First-principles data

At the BEEF-vdW level, a (010)-oriented Bi5Sb7 surface (Cm) (19.9 Å film) shows an E_vac − E_CBM of 4.34 eV.
At the AM05 level, Sc6Ru3Ir2 (Immm) shows a density of states within about 0.4 eV of the Fermi energy of 0.583 states/eV per atom.